First-principles data

ordered In0.25Al0.75P (P-43m), Bi at the Al position, ordered phase of the alloy by r2SCAN with HSE06 band edges (remark: spin-orbit coupling matters here, and is left out; the host's gap may be too narrow) → transition level ε(2+/1+) measured from the VBM 0.54 eV, transition level ε(2+/1+) measured down from the CBM 1.87 eV, transition level ε(1+/0) measured from the VBM 1.16 eV, transition level ε(1+/0) measured down from the CBM 1.24 eV
reaction Ir(MeCp)(cod)* → Ir(cyclo[CH2CH2CHCHCH2CHCHCH])(MeCp)* + H* on Ir(100), cod: 1,5-cyclooctadiene by harmonic transition-state theory on rev-vdW-DF2 (remark: this method missed its lab check on barriers) → log10(k_1/s⁻¹), forward step, T = 200 °C 7.7, log10(k_1/s⁻¹), forward step, T = 300 °C 8.6, log10(k_1/s⁻¹), forward step, T = 400 °C 9.3, log10 of the reactive sticking probability at 300 °C 0.0
clean Al(111), Cl atom (bonded to 2 Al of the surface) of reacted ClF3 (split into Cl (on Al) and 3 × F (on Al)), coverage 0.91 per nm² by PBEsol ΔSCF on r2SCAN+rVV10 geometries (remark: not checked against measurements; other products may be lower) → Cl 2p3/2 BE shift from Cl with 3 bonded F neighbors in ClF3 vapor (WF of the adsorbate-free surface added) -9.17 eV
4H-SiC:S (P63mc, [S] = 3.0×10²¹ cm⁻³, 6.25% of Si sites), periodic array of neutral dopants, site beside 4 C (quasi-cubic), at the undoped r2SCAN lattice, site symmetry m by r²SCAN (remark: not checked against measurements) → mean bond distance between the sulfur atom and its first neighbours 2.005 angstrom, shortest bond length around S 1.795 angstrom, longest first-neighbour distance around the sulfur atom 2.553 angstrom, displacement of the S atom from its ideal lattice site 0.14 angstrom, avg. NN bond length of the replaced host atom (undoped) 1.885 angstrom, ⟨Δa/a⟩ expected on full cell relaxation 0.385 %
MgSe4Zn3 (P-43m, No. 215), Sb dopant on a Mg site (Sb_Mg), an ordered alloy by DD-RSH-CAM → 0–0 transition energy for electron capture starting from charge state +2 2.40 eV, Franck–Condon relaxation energy on electron trapping by the +2 charge state 0.38 eV, average phonon energy for electron capture in charge state +2 25 meV, lower limit of the Huang-Rhys parameter for electron capture at q = +2 15.3, classical electron capture barrier ΔE_b (initial charge +2) 2.68 eV, emission peak energy for radiative electron capture in charge state +2 2.02 eV
Si (Fd-3m), cleavage through a sheet of As on Si sites in the (111) plane, 3.9 As per nm² or 1 per 2 primitive cells of the plane, neutral cell, cut between atomic planes 2.36 Å apart, with As on the relaxed surface after cleaving by r²SCAN → partial charge on arsenic from Bader analysis -0.72 e, shortest arsenic-silicon distance 2.416 angstrom, vertical position of As with respect to the outermost host atom (positive outward) 0.37 angstrom, local magnetic moment on As 0.01 Bohr magnetons
interstitial H in amorphous In-Ti oxide (In:Ti = 5:1), 155-atom sample no. 4, Fermi level at the conduction band minimum, against ½H2 by HSE (remark: a learned potential made the glass; not checked against measurements) → formation energy of the energetically most favourable site, charge +1 -0.77 eV, minimum formation energy across sites in the -1 charge state, excluding non-hydride configurations at -1 0.57 eV
4H-CSi, Au dopant on a Si site (Au_Si), 4H polytype, charge +1, spin 1, on the hexagonal site of Si, about Cs symmetry, nucleus: Si with 4 C at 1.86 to 1.88 Å, 1.86 Å from the atom with the most spin, mean of 2 alike by DD-PBE0 on HSE06 geometries (remark: the ground state is unsure; the isotropic part lacks core polarization) → ²⁹Si Fermi contact term 7.03 MHz, anisotropic part b of the silicon-29 hyperfine interaction (where A∥ = a + 2b) -0.23 MHz
InGaZnO4 (R3m) with Mn on 11.1% of the In sites (1.4×10²¹ cm⁻³), crystal with Ga and Zn in separate layers, periodic array of neutral dopants, at the undoped r2SCAN lattice, no spin-orbit coupling by HSE06 on r2SCAN geometries (remark: not checked against measurements) → calculated Mn d in-gap level position (majority spin, mean) relative to the valence band maximum 0.71 eV, calculated lower edge of the majority-spin in-gap Mn d band relative to the VBM 0.69 eV, calculated majority-spin Mn d gap-level top, E − E_VBM 0.73 eV, electron filling of the spin-majority Mn d-derived gap level 100 %, PDOS weight on Mn of the majority-spin Mn-d in-gap state 39 %
amorphous oxide with a metal composition of In:Ga:Zn = 3:2:1, O atom (neighbours In at 2.02 Å (which has 5 O), In at 2.13 Å (6 O), In at 2.16 Å (5 O), In at 2.51 Å (5 O); 2.73 Å from the defect) at an O vacancy holding one H (charge +1; as H on metal; the missing O was bonded to 2 In, 1 Ga and 1 Zn; nearest metals Ga at 1.8 Å, Zn at 2.1 Å, In at 2.2 Å, In at 2.5 Å and In at 3.4 Å) by r2SCAN ΔSCF (remark: not checked against measurements; a learned potential made the glass; without the cell's charged background, about 0.2 eV higher per unit of positive charge) → O 1s BE shift vs. mean O BE of the defect-free film 0.43 eV
gaseous MoHCl3, name: trichlorohydridomolybdenum by binary-encounter-Bethe (BEB) theory on G0W0 levels//ωB97X-D3(BJ) (remark: not checked against measurements) → maximum total ionisation cross section by electron impact 15.6 Å², electron energy at the ionization cross section maximum 70 eV
the aqueous cleavage of the Si-N bond of Si(NHSiH3)3-NH2 (a cluster model of silicon nitride) by HO2⁻ (keeping its O-O bond), 3 further explicit waters, etchant at 1 mol/L, associative path by ωB97M-V/SMD//B3LYP-D4 (remark: this method missed its lab check) → electronic energy of TS1 (Si–O bond formation) relative to the isolated reactants -29.3 kJ/mol, electronic energy of adduct IM1 with respect to the separated reactants -53.2 kJ/mol, electronic energy ΔE of the second TS (transfer of H) measured from the separated reactants -27.2 kJ/mol, electronic energy of TS3 (Si-N bond cleavage) relative to the separated reactants -50.1 kJ/mol
baddeleyite (O2Zr), F at an interstitial site paired with an Y dopant on a Zr site (F_i–Y_Zr), in its lowest form at each charge by DD-r2SCAN (remark: not checked against measurements) → ΔV_rel (q = -2, E_F = E_V) 10.8 Å3, relaxation volume for q = -2, E_F at the CBM 10.2 Å3, biaxial strain coefficient of the formation energy ((001) plane, tensile strain positive) in charge state -2, Fermi energy at the valence-band maximum -118 meV/%, dE^f/dε under [100] uniaxial tension, charge state -2, E_F = E_V -85 meV/%
Zr2Al2O7 (amorphous), reaction Al-O + HCl → Al-Cl + H-O of one molecule with one Al-O bond, at one 1.85 Å bond picked for a low transition state, with the attacked Al bonded to 5 O, and the leaving O to 1 Al and 3 Zr at angles of 91°, 101° and 110° to the bond by r2SCAN+rVV10 (remark: this method missed its lab check on reaction energies; a learned potential made the glass; other bonds change too; the search is unsure in glasses with a metal; the molecule falls apart with no barrier; the attacked bond doesn't fully break) → ΔG_r (T = 25 °C, p_i = 1 bar for every gas) 0.95 eV, ΔG_r (T = 400 °C, p_i = 1 bar for every gas) 1.55 eV, ΔG_r (T = 900 °C, p_i = 1 bar for every gas) 2.33 eV
monoclinic HfO2 (P21/c, No. 14), W dopant on a Hf site paired with a Ca dopant on a Hf site (W_Hf–Ca_Hf), charge -2, spin 1, about C1 symmetry, nucleus: O with 1 W at 1.97 Å, 1 Hf at 2.00 Å and 1 Ca at 2.34 Å, 1.97 Å from the atom with the most spin by r2SCAN on HSE06 geometries (remark: in a test radical the isotropic part was over 25% off the all-electron value) → ¹⁷O isotropic hyperfine coupling constant -2.81 MHz, anisotropic part b of the ¹⁷O hyperfine interaction (A∥ = a_iso + 2b) -2.65 MHz
gas-phase dissociative electron attachment e⁻ + TeCl(OSiMe3) → Te(OSiMe3) + Cl⁻ by r2SCAN-D4//ωB97X-D3(BJ) (remark: not checked against measurements) → 0 K thermochemical limit for the reaction -0.84 eV
the aqueous cleavage of the Al-O bond of AlCl2(H2O)-OAl(OH)2(H2O) (a cluster model of Al2O3) by HF with H3O⁺, 3 further explicit waters, etchant at 1 mol/L, its parts already together, a path on which the metal first binds the new group by LC-ωPBE-D3(BJ)/SMD//B3LYP-D4 (remark: this method missed its lab check; the change with temperature is unreliable; the metal has fewer neighbors than in many solids, so may react far more easily than its film; the metal may hold too few waters; ωB97M-V's barriers on metals are below measured ones; forms with a further bridge, which can be much lower, were left out) → log10 of the per-bond transition state theory rate in s⁻¹ at 80 °C with 1 M preformed etchant complex 6.1
hydrolysis of the Si–O bond of Si(CH3)(OH)2-OSiH3 (a low-k organosilicate cluster model) in aqueous solution, no further explicit waters, etchant at 1 mol/L, associative path by ωB97M-V/SMD//B3LYP-D4 (remark: this method missed its lab check; the change with temperature is unreliable) → largest free energy barrier at 80 °C measured from the reactants or any preceding minimum 156.4 kJ/mol, decadic logarithm of the Eyring–Polanyi rate per bond in s⁻¹ at 80 °C in neat water -10.3, largest free energy barrier at 160 °C measured from the reactants or any preceding minimum 164.7 kJ/mol, decadic logarithm of the Eyring–Polanyi rate per bond in s⁻¹ at 160 °C in neat water -6.9
bixbyite O3Y2, Bi dopant on an Y site (Bi_Y), on the Y site with 6 O neighbours at a mean 2.28 Å, net spin 1 μB at charge -1 and 0 μB at charge -2, in a metastable form at charge -1 by DD-r2SCAN (remark: one charge is never the lowest (negative U); such values missed their lab check) → classical (Franck-Condon) emission energy for radiative electron capture at charge -1 0.43 eV, vertical photoionization energy for electron emission from charge state -2 2.81 eV
wurtzite AlN with 12.5% Sr and 12.5% Sn on the cation sublattice, stress-free, one quasi-random Al36Sr6Sn6N48 cell by HSE06 on r2SCAN+rVV10 geometries (remark: this method missed its lab check) → calculated energy band gap (counting any defect levels) 1.91 eV
reaction 2 Ni(EtCp)2(g) + 3 AlI3(g) + 5/2 H2(g) → Ni2Al3(s) + 4 cyclo[C(CHCH3)CHCHCHCH](g) + 9 HI(g) by ωB97M(2) with measured sublimation enthalpies and rev-vdW-DF2's formation energy of the solid (remark: the same calculation in ωB97M-V missed its lab check) → change in enthalpy on reaction, ΔH, at 298 K 10.50 eV
Mg_5 adsorbed on C54-phase TiSi2(001), clean surface by r2SCAN+rVV10 (remark: the thin slab distorts; the surface is metastable, as it has a lower form; this method missed its lab check; reactions weren't searched for, so a lower one may exist) → ΔE (surface-bond-breaking vs lowest-energy intact configuration) -0.49 eV
amorphous In-Ga oxide (In:Ga = 1:5), O atom (bonded to 4 Ga; to 3 Ga without the defect; 3.79 Å from the defect) at interstitial H (charge -1; as a hydroxyl; nearest metals Ga at 2.5 Å, In at 2.7 Å, Ga at 2.7 Å, Ga at 2.9 Å and Ga at 2.9 Å) by r²SCAN (remark: not checked against measurements; a learned potential made the glass; metals trap two of the electrons, and in HSE06 such forms are almost never as stable as charge +1; without the cell's charged background, about 0.2 eV higher per unit of positive charge; with the core hole its sign may differ) → initial-state ΔBE(O 1s) vs. the O mean in the defect-free film 0.04 eV, change in the atom's initial-state O 1s binding energy on introducing the defect 0.13 eV
hydrogen-passivated Si0.5Ge0.5(100)-2×1 surface with a single H bonded to every dimer atom, etch step (*Ge)(*Si)(*SiH)GeF + HF(g) → (*Ge)(*SiH)GeF2 + *SiH (HF breaking the Ge-Si back bond), at the Ge that starts bonded to F at 1.77, Si at 2.40, Si at 2.46 and Ge at 2.44 Å, whose 2.40 Å bond breaks, 1.22 nm² cell by r2SCAN+rVV10 (remark: one random arrangement of the alloy) → bond length d_Ge–F in the product for the bond formed in the reaction 1.75 angstrom, bond length d_Si–H in the product for the bond formed in the reaction 1.49 angstrom
Ge(111) with a full H monolayer, one per outermost Ge, plus 14.4 adsorbed O per nm², reaction 1/2 O2(g) → O(surface), 1.25 nm² cell by r2SCAN+rVV10 (remark: this method missed its lab check on metals; a rebuilt layer, which a real surface needn't reach) → ΔE_r averaged over coverage from 0 to this value -2.57 eV, average reaction energy from 7.2 per nm² to this coverage -2.55 eV
indium zinc oxide (amorphous, 1 In per 3 Zn), O atom (bonded to 4 Zn; 3.66 Å from the defect) at interstitial H (charge +1; as a hydroxyl; nearest metals Zn at 2.4 Å, Zn at 2.4 Å, Zn at 2.6 Å, In at 2.6 Å and In at 2.9 Å) by r²SCAN (remark: not checked against measurements; a learned potential made the glass; without the cell's charged background, about 0.2 eV higher per unit of positive charge; with the core hole its sign may differ) → initial-state ΔBE(O 1s) vs. the O mean in the defect-free film 0.65 eV, change in the atom's initial-state O 1s binding energy on introducing the defect 0.08 eV
reaction SiH3CH3* → SiH2CH3* + H* on Si-terminated NbSi2(10-12) precovered with 7.8 CH3O per nm², 1.53 nm² cell by RPBE//rev-vdW-DF2 (remark: the surface itself rearranges; the layer rearranges into a higher form than its reference, and a lower one may exist; the barrier may be far too high, as the top wasn't joined to the reactant; no saddle, as the path falls straight to the products) → apparent barrier along the proposed path, referenced to the gas-phase reactant 2.28 eV
(0001) surface of β-Si3N4 bearing 6.0 NH2 and 6.0 NH per square nanometer, band of the antisymmetric N-H stretch of NH2 bonded to Hf (one mode per cell) at the reacting site before the step N-HfCl2(NH2)* + NH3 → N-HfCl(NH2)2* + HCl (earlier: HfCl4 binds at N-H and loses Cl as HCl, then NH3 replaces the grafted group's Cl with NH2, releasing HCl), 1.5 nm² cell by rev-vdW-DF2 → d_avg of the bonds involved in the stretching mode 1.026 angstrom
2H-phase WSe2 (P63/mmc) with 2.08% Ge-for-Se substitution (dopant concentration 6.7×10²⁰ cm⁻³), bulk layered crystal, periodic array of neutral dopants, at the undoped r2SCAN+rVV10 lattice, no spin-orbit coupling by TASK on r2SCAN+rVV10 geometries (remark: not checked against measurements) → energy of the electron valley a fraction 0.25 from K toward H, referenced to the CBM, undoped host 0.097 eV, change on doping in the energy of the conduction valley at 0.25 of the way from K to H relative to the band edge -0.004 eV, energy of the K valence-band valley below the valence-band maximum in the undoped host 0.222 eV
H outdiffusion at θ-CuAl2(001) (Al termination), 1.4 H atoms/nm², from its most stable site up to 2.15 Å deep to that on the surface by rev-vdW-DF2 (remark: not checked against measurements) → overall activation barrier E_a (not ZPE-corrected) 0.37 eV, barrier zero-point correction ΔZPE -0.04 eV
cation-codoped polar orthorhombic HfO2 containing Sc (12.5% of cation sites) and W (6.25% of cation sites), stress-free, one quasi-random Hf26Sc4W2O64 cell by GGA-PBEsol (remark: not checked against measurements) → orientationally averaged ε_∞ 5.31
hydroxylated α-Al2O3(0001), with 15.3 bridging OH per nm², reaction O-H* + In(acac)3 → O-In(acac)2* + Hacac (first ligand exchange), 1.37 nm² cell by RPBE//r2SCAN+rVV10 (remark: not checked against measurements) → energy of adsorption of the unreacted species (exothermic taken as negative) 1.19 eV, reaction energy from separated reactants to separated products 1.41 eV, E(separated products) − E(separated reactants) at the best site found 1.06 eV, energy of reaction with all products still adsorbed, relative to the isolated reactants 2.19 eV, E_des of the gas-phase product -0.78 eV